crystal & case & theory & shortest non-bonded adsorbate H to surface H distance [Å] \\
\hline
Pt(MeCp)Me3 adsorbed on 4H-SiC(0001), with one H on each top Si atom & coverage 1.02 per nm², intact & r2SCAN+rVV10 & 2.31 \\